Compound & Symmetry & Case & Functional & Remark & Isotropic hyperfine coupling constant of ⁶⁷Zn [MHz] & Zn-67 anisotropic HFCC A_dip (A∥ = A_iso + 2A_dip) [MHz] \\
\hline
wurtzite ZnO & P63mc & N on O's site next to S on O's site, charge 0, spin 1/2, about Cs symmetry, nucleus: Zn with 3 O at 1.96 to 1.99 Å and 1 N at 1.97 Å, 1.97 Å from the atom with the most spin, mean of 2 alike & HSE06 & the isotropic part lacks core polarization & -4.82 & 4.46 \\
α-Al2O3 & R-3c & Zn on Al's site next to a vacancy of O, charge 0, spin 1/2, about C1 symmetry, nucleus: Zn with 4 O at 1.96 to 2.17 Å, part of the defect and with the most spin & DD-PBE0 on HSE06 geometries & the isotropic part lacks core polarization & 217 & 11.2 \\
InGaZnO4 (indium gallium zinc oxide) & #10 & Li-for-Zn substitution adjacent to Zn on the Ga site, Ga and Zn ordered in rows, charge +1, spin 3/2, about C1 symmetry, nucleus: Zn with 4 O at 1.94 to 1.98 Å, 6.26 Å from the atom with the most spin & HSE06 & the isotropic part lacks core polarization & -8.73 & 1.04 \\